[rev-vdW-DF2] Al in place of one Cu atom 1.0 Å below the Al-terminated θ-CuAl2(001) surface (remark: this method missed its lab check on pure metals; run without spin, though it may be magnetic): energy to replace one copper atom with aluminum using the elemental solids as reservoirs = 0.69 eV, ΔE_seg (this site minus the equivalent site at 3.5 Å depth) = -0.18 eV
[r2SCAN+rVV10 on rescaled rev-vdW-DF2 geometries] Ni in place of one Al atom in the top plane of the Al/Sc-terminated Al3Sc(111) surface, Ni relaxes off the site (remark: the same calculation in rev-vdW-DF2 missed its lab check on pure metals): ΔE_subst with ferromagnetic Ni(s) as source and Al(s) as sink = 0.33 eV, ΔE_seg (this site minus the equivalent site at 4.9 Å depth) = 0.18 eV
[rev-vdW-DF2] Cl in place of one Si atom 0.3 Å below the Ni/Si-terminated NiSi(111) surface, axes b < a < c, Cl relaxes off the site (remark: this method missed its lab check on pure metals): ΔE for host + HCl(g) → host with Cl replacing one Si + ½ H2(g) + Si(s) = 0.01 eV, ΔE_seg (this site minus the equivalent site at 4.9 Å depth) = -2.90 eV
[RPBE on rescaled rev-vdW-DF2 geometries] Ag_Ru defect 2.1 Å below the Ru(0001) surface (remark: the same calculation in rev-vdW-DF2 missed its lab check on pure metals): energy to replace one ruthenium atom with silver using the elemental solids as reservoirs = 2.02 eV, ΔE_seg (this site minus the equivalent site at 4.2 Å depth) = 0.28 eV
[rev-vdW-DF2] S in place of one Mo atom 1.1 Å below the Si-terminated tetragonal MoSi2(112) surface, S relaxes off the site (remark: this method missed its lab check on pure metals; metastable, as the impurity lies lower away from the site): ΔE for host + H2S(g) → host with S replacing one Mo + H2(g) + Mo(s) = 1.95 eV, ΔE_seg (this site minus the equivalent site at 5.0 Å depth) = -2.50 eV
[rev-vdW-DF2] single Si impurity on a lattice site in the uppermost plane of the stepped (211) surface of Ir (remark: this method missed its lab check on pure metals): energy to replace one iridium atom with silicon using the elemental solids as reservoirs = -1.93 eV, ΔE_seg (this site minus the equivalent site at 4.6 Å depth) = -1.74 eV
[rev-vdW-DF2] Sn in place of one Si atom in the top plane of the Si-terminated NiSi2(111) surface (remark: this method missed its lab check on pure metals): substitution energy referenced to solid α-Sn and solid Si = -0.32 eV, ΔE_seg (this site minus the equivalent site at 4.6 Å depth) = -1.50 eV
[rev-vdW-DF2] Cl in place of one Si atom in the top plane of the Si-terminated C49-TiSi2(021) surface, axes a < c < b, Cl relaxes off the site (remark: this method missed its lab check on pure metals; the real surface would probably be partly covered by its own adatoms): ΔE for host + HCl(g) → host with Cl replacing one Si + ½ H2(g) + Si(s) = -1.49 eV, ΔE_seg (this site minus the equivalent site at 5.4 Å depth) = -4.04 eV
[BEEF-vdW on rescaled rev-vdW-DF2 geometries] P_Si in RhSi(011) (MnP type, Si termination, depth 4.2 Å), indexed with b < a < c (remark: the same calculation in rev-vdW-DF2 missed its lab check on pure metals): energy change on replacing one silicon atom with phosphorus drawn from gaseous PH3 less 3/2 H2, the removed atom going to solid silicon = 0.02 eV
[r2SCAN+rVV10 on rescaled rev-vdW-DF2 geometries] P_Nb defect 2.2 Å below the Nb(110) surface (remark: the same calculation in rev-vdW-DF2 missed its lab check on pure metals): energy change on replacing one niobium atom with phosphorus drawn from gaseous PH3 less 3/2 H2, the removed atom going to solid niobium = -1.05 eV, ΔE_seg (this site minus the equivalent site at 4.6 Å depth) = 0.49 eV
[BEEF-vdW on rescaled rev-vdW-DF2 geometries] C_Pd defect 2.3 Å below the Pd(111) surface, C does not stay on-site when relaxed (remark: the same calculation in rev-vdW-DF2 missed its lab check on pure metals): C-on-Pd formation energy E_form (chemical potentials: gas-phase CH4 − 2 H2 for C, elemental solid for Pd) = 2.38 eV, ΔE_seg (this site minus the equivalent site at 4.5 Å depth) = -0.29 eV
[RPBE on rescaled rev-vdW-DF2 geometries] substitutional Cu on the Si site 3.1 Å below the Ni-terminated δ-Ni2Si(100) surface, indexed with b < a < c (remark: the same calculation in rev-vdW-DF2 missed its lab check on pure metals; the clean slab may be magnetic): energy to replace one silicon atom with copper using the elemental solids as reservoirs = 1.80 eV
[rev-vdW-DF2] Ge in place of one Ta atom 0.6 Å below the N-terminated ε-TaN(10-11) surface, Ge relaxes off the site (remark: this method missed its lab check on pure metals): energy to replace one tantalum atom with germanium using the elemental solids as reservoirs = 1.49 eV
[BEEF-vdW on rescaled rev-vdW-DF2 geometries] one Ag atom replacing one Si atom 5.1 Å under the Si-terminated (011) face of PtSi, indexed with b < a < c (remark: the same calculation in rev-vdW-DF2 missed its lab check on pure metals): energy to replace one silicon atom with silver using the elemental solids as reservoirs = 1.17 eV
[r2SCAN+rVV10 on rescaled rev-vdW-DF2 geometries] one Ru atom replacing one Al atom 5.8 Å under the Al-terminated (100) face of RuAl (remark: the same calculation in rev-vdW-DF2 missed its lab check on pure metals; magnetic, but relaxed without spin): energy to replace one aluminum atom with ruthenium using the elemental solids as reservoirs = 2.41 eV
[r2SCAN+rVV10 on rescaled rev-vdW-DF2 geometries] Ge-doped stepped Rh(211) (one dopant atom on the Rh site 0.7 Å below the surface) (remark: the same calculation in rev-vdW-DF2 missed its lab check on pure metals; the slab may have a lower magnetic state): energy to replace one rhodium atom with germanium using the elemental solids as reservoirs = -1.92 eV, ΔE_seg (this site minus the equivalent site at 4.5 Å depth) = -1.27 eV
[rev-vdW-DF2] one S atom replacing one Si atom 1.9 Å under the Si-terminated (10-12) face of TaSi2 (remark: this method missed its lab check on pure metals): ΔE for host + H2S(g) → host with S replacing one Si + H2(g) + Si(s) = 0.08 eV, ΔE_seg (this site minus the equivalent site at 4.2 Å depth) = -0.42 eV
[RPBE on rescaled rev-vdW-DF2 geometries] Ag in place of one Cu atom 5.4 Å below the Cu(100) surface (remark: the same calculation in rev-vdW-DF2 missed its lab check on pure metals): energy to replace one copper atom with silver using the elemental solids as reservoirs = 0.41 eV
[BEEF-vdW on rescaled rev-vdW-DF2 geometries] Sb in place of one Si atom 4.4 Å below the Si-terminated tetragonal WSi2(112) surface (remark: the same calculation in rev-vdW-DF2 missed its lab check on pure metals): energy change on replacing one silicon atom with antimony drawn from gaseous SbH3 less 3/2 H2, the removed atom going to solid silicon = 0.78 eV
[BEEF-vdW on rescaled rev-vdW-DF2 geometries] one B atom replacing one Al atom 4.0 Å under the Al-terminated (110) face of Al3Ti (remark: the same calculation in rev-vdW-DF2 missed its lab check on pure metals): energy change on replacing one aluminum atom with boron drawn from gaseous BH3 less 3/2 H2, the removed atom going to solid aluminum = 0.60 eV
[rev-vdW-DF2] Mn-doped W(110) (one substitutional Mn in the topmost layer) (remark: this method missed its lab check on pure metals): formation energy of substitutional Mn with respect to an isolated Mn atom and elemental solid W = -3.85 eV, ΔE_seg (this site minus the equivalent site at 4.4 Å depth) = -0.55 eV
[r2SCAN+rVV10 on rescaled rev-vdW-DF2 geometries] Ge substituting for one Si atom in the top layer of the Co/Si-terminated CoSi(100) surface (remark: the same calculation in rev-vdW-DF2 missed its lab check on pure metals; the slab may have a lower magnetic state; the clean slab may be magnetic): energy to replace one silicon atom with germanium using the elemental solids as reservoirs = 0.28 eV
[rev-vdW-DF2] Ag in place of one Al atom 2.7 Å below the Al-terminated γ-TiAl(110) surface, indices of the four-atom cell (remark: this method missed its lab check on pure metals): energy to replace one aluminum atom with silver using the elemental solids as reservoirs = 0.80 eV, ΔE_seg (this site minus the equivalent site at 5.5 Å depth) = -0.07 eV
[r2SCAN+rVV10 on rescaled rev-vdW-DF2 geometries] I in place of one Si atom 4.5 Å below the Si-terminated IrSi(011) surface, axes b < a < c (remark: the same calculation in rev-vdW-DF2 missed its lab check on pure metals; a whole plane shifted sideways, so it may depend on the slab's size): ΔE for host + HI(g) → host with I replacing one Si + ½ H2(g) + Si(s) = 3.63 eV